{"formula": "trigonal NaMgCrF₆", "sg": "P3̄1c, no. 163", "xc": "r2SCAN+U", "nearest neighbours (Cr–F) [Å]": 1.92, "nearest neighbours (Mg–F) [Å]": 1.99, "nearest neighbours (Na–F) [Å]": 2.32}
{"formula": "triclinic Fe₃OF₅", "sg": "P1, no. 1", "xc": "r2SCAN+U", "nearest neighbours (Fe–O) [Å]": 1.83, "nearest neighbours (Fe–F) [Å]": 1.98}
{"formula": "orthorhombic Ti₃NiN", "sg": "Cmcm, no. 63", "xc": "r²SCAN", "nearest neighbours (Ti–N) [Å]": 2.08, "nearest neighbours (Ti–Ni) [Å]": 2.49}
{"formula": "Hf4Co2IrCu", "sg": "R-3m", "xc": "r²SCAN", "nearest neighbours (Hf–Co) [Å]": 2.75, "nearest neighbours (Hf–Cu) [Å]": 2.76, "nearest neighbours (Hf–Ir) [Å]": 2.79}
{"formula": "hexagonal Fe₃Al₉Si", "sg": "P6₃/mmc, no. 194", "xc": "r²SCAN", "nearest neighbours (Fe–Al) [Å]": 2.38, "nearest neighbours (Fe–Si) [Å]": 2.43}
{"formula": "orthorhombic Ti₆IrPd₅", "sg": "Immm, no. 71", "xc": "r²SCAN", "nearest neighbours (Ti–Ir) [Å]": 2.71, "nearest neighbours (Ti–Pd) [Å]": 2.74}
{"formula": "monoclinic Ba₃Mg₂Bi₄", "sg": "C2/m, no. 12", "xc": "r2SCAN+rVV10", "nearest neighbours (Mg–Bi) [Å]": 2.94, "nearest neighbours (Ba–Bi) [Å]": 3.54}
{"formula": "K6AgBr5", "sg": "C2/m", "xc": "r2SCAN+rVV10", "nearest neighbours (K–Br) [Å]": 3.23, "nearest neighbours (K–Ag) [Å]": 3.36}